DFT results

Calculations on the (101) surface of Ag5Cu2 [I4/mmm] (11.3 Å film) with rMS-RPBEl yield a work function φ of 4.08 eV. With rVV10, we obtain for a sheet of MnSnSe4 [C2/m] (1 layer) a ΔH<sub>f</sub> of -0.24 eV/atom. With GGA-PBEsol, we obtain for the neutral Mg<sub>Al</sub> defect in Ca<sub>3</sub>Mg<sub>2</sub>Al [P2/m, monoclinic] (48-atom supercell) a mean density of states in a window of roughly ±0.4 eV centred on E<sub>F</sub> of 0.712 states/eV per atom. Calculations on ordered Ga<sub>0.5</sub>Al<sub>0.5</sub>P (11-20) [R-3m, rhombohedral] (9.6 Å thick film) with HSE yield an ionization energy of 5.56 eV. Calculations on PdNi<sub>3</sub> (11-20) [R-3m, rhombohedral] (5.1 Å thick film) with DFT-LDA yield a work function φ of 4.66 eV. Calculations on the Li<sub>Mg</sub> defect (site 2 of 3) in ordered BaMg<sub>2</sub>In<sub>0.5</sub>Ga<sub>1.5</sub> [P-4m2, tetragonal] (1/16 substitution) with r²SCAN+SOC yield a substitution energy of 0.40 eV. Calculations on MgHf<sub>3</sub>N [R-3m, rhombohedral] with AM05 yield a computed band gap of 0.00 eV. Calculations on the Li<sub>Si</sub> defect (9-fold site) in Pt<sub>2</sub>Si [P31m, trigonal] (1/9 substitution) with GGA-PBEsol yield a lattice parameter a of 6.437 Å, a cell parameter along the c axis of 3.577 Å, a doped-site bond distance d<sub>avg</sub>, averaged over the 9 nearest neighbours of 2.507 Å and a volume change per atom of -0.736 %. Calculations on the Cu<sub>Ge</sub> defect in Ba<sub>2</sub>Ga<sub>3</sub>Al<sub>4</sub>Ge [P-4m2, tetragonal] (1/4 substitution) with DFT-LDA (remark: doubtful: it includes the strain energy of another functional's geometry) yield a substitution energy of 0.43 eV. With HSE, we obtain for NiBiO<sub>4</sub> (110) [I4<sub>1</sub>md, tetragonal] (4.7 Å thick film) a largest single-site spin moment (m<sub>max</sub>) of 0.946 μB. Calculations on PbSn<sub>2</sub>S<sub>2</sub>Se (110) [Cmc2<sub>1</sub>, orthorhombic] (11.3 Å thick film) with r²SCAN (remark: doubtful: the cell's symmetry or starting geometry may have kept it from a lower structure) yield a conduction band minimum below the vacuum level of 3.32 eV. Calculations on rock-salt ScS [Fm-3m, cubic] with HSE yield a mean density of states in a window of roughly ±0.4 eV centred on E<sub>F</sub> of 0.450 states/eV per atom. With r²SCAN, we obtain for a freestanding sheet of NbW<sub>2</sub>S<sub>3</sub>Te<sub>3</sub> [Cm, monoclinic] (3L) (remark: doubtful) a work function φ of 5.01 eV. With GGA-PBEsol, we obtain for Y<sub>6</sub>P<sub>5</sub>As [C2/m, monoclinic] a ΔH<sub>f</sub> of -1.67 eV/atom. With mBEEF, we obtain for LiSr<sub>4</sub>Ta<sub>3</sub>O<sub>12</sub> [Im-3m, cubic] a mean atomic volume of 13.1 Å³ per atom. With r²SCAN, we obtain for the (11-20) surface of Cr2WMoN4 [P-6m2] (5.6 Å film) (remark: doubtful: the cells may be in different spin or electronic states, so their differences needn't come from the stated change) a work function φ of 4.33 eV. With HSE, we obtain for SrTlO<sub>2</sub>Br (010) [P2<sub>1</sub>/m, monoclinic] (6.5 Å thick film) a conduction band minimum below the vacuum level of 2.71 eV. With DFT-LDA, we obtain for the neutral V<sub>Te</sub> defect (site 2 of 3) in Ge<sub>5</sub>Te<sub>6</sub> [C2/m, monoclinic] (33-atom host supercell, Ge-rich regime) (remark: doubtful: it includes the strain energy of another functional's geometry) a defect formation energy of 0.67 eV. With vdW-DF2, we obtain for Ta<sub>4</sub>SnC<sub>2</sub>P (11-20) [P-6m2, hexagonal] (8.1 Å thick film) a mean density of states in a window of roughly ±0.2 eV centred on E<sub>F</sub> of 0.577 states/eV per atom. With DFT-LDA, we obtain for PdPtSb<sub>2</sub> (10-10) [P-3m1, trigonal] (10.7 Å thick film) a work function φ of 4.78 eV. Calculations on MgCu<sub>2</sub>SiTeS<sub>3</sub> [Pmn2<sub>1</sub>, orthorhombic] with HSE yield an excess enthalpy over a mechanical mixture of Pmn21 MgCu<sub>2</sub>SiS<sub>4</sub> and Pmn21 MgCu<sub>2</sub>SiTe<sub>4</sub> of 46.54 meV per atom. With r²SCAN, we obtain for ordered Ga<sub>0.25</sub>Al<sub>0.75</sub>P<sub>0.75</sub>As<sub>0.25</sub> [Cm, monoclinic] a computed largest E<sub>g</sub> near the Fermi energy of 1.786 eV and a computed ε(lowest unoccupied) − ε(highest occupied) of 1.786 eV. Calculations on the Re<sub>Si</sub> defect in CsCl-type RuSi [Pm-3m, cubic] (1/16 substitution) with DFT-LDA yield a mean density of states in a window of roughly ±0.4 eV centred on E<sub>F</sub> of 0.316 states/eV per atom, a near-E<sub>F</sub> spin polarization of 12.07 %, a net magnetic moment of the simulation cell (spin only) of 2.046 μB and a largest single-site spin moment (m<sub>max</sub>) of 1.370 μB. Calculations on the neutral Te<sub>Se</sub> defect (site 1 of 4) in Mn<sub>3</sub>Se<sub>4</sub>Te<sub>2</sub> [P3m1, trigonal] (36-atom supercell) with rMS-RPBEl yield a mean density of states in a window of roughly ±0.4 eV centred on E<sub>F</sub> of 0.361 states/eV per atom, a near-E<sub>F</sub> spin polarization of 66.22 %, a net magnetic moment of the simulation cell (spin only) of 36.67 μB and a largest single-site spin moment (m<sub>max</sub>) of 3.459 μB. Calculations on a neutral Ta vacancy (site 1 of 3) in Ta5Cr [Cmmm] (24-atom cell) with GGA-PBEsol yield a mean density of states in a window of roughly ±0.4 eV centred on E<sub>F</sub> of 1.236 states/eV per atom. Calculations on the neutral Sn<sub>Al</sub> defect (4-fold site) in Ba<sub>3</sub>Sr<sub>2</sub>Al<sub>5</sub>Sn [P-6m2, hexagonal] (33-atom supercell) with GGA-PBEsol yield a mean density of states in a window of roughly ±0.4 eV centred on E<sub>F</sub> of 0.496 states/eV per atom. Calculations on the Ta<sub>Ti</sub> defect in Ti<sub>3</sub>AlC [Pm-3m, cubic] (1/24 substitution) with HSE yield a substitution energy of 0.72 eV. With r²SCAN, we obtain for the (001) surface of NbNiB2 [Pnma] (12.2 Å film) a work function φ of 4.71 eV. With HSE, we obtain for Ru2AgCuNi2 [Pm] (remark: doubtful: it includes the strain energy of another functional's geometry) an excess enthalpy over a mechanical mixture of Amm2 Ru<sub>2</sub>AgCu<sub>3</sub> and Amm2 Ru<sub>2</sub>AgNi<sub>3</sub> of -3.067 meV per atom. Calculations on BaZn<sub>2</sub>Sb<sub>2</sub> (11-20) [P-3m1, trigonal] (9.1 Å thick film) with r²SCAN+D3(BJ)-ATM yield a conduction band minimum below the vacuum level of 2.70 eV. Calculations on a slab model of the (110) surface of NbPdZn<sub>2</sub> (roughly 8 angstroms thick, using the ordered phase's crystallographic axes, outermost niobium atoms replaced by tantalum) with r²SCAN yield a mean density of states in a window of roughly ±0.2 eV centred on E<sub>F</sub> of 0.636 states/eV per atom. With DFT-LDA, we obtain for Y<sub>6</sub>C<sub>2</sub>NTe<sub>3</sub> [C2/m, monoclinic] a mean density of states in a window of roughly ±0.4 eV centred on E<sub>F</sub> of 0.264 states/eV per atom.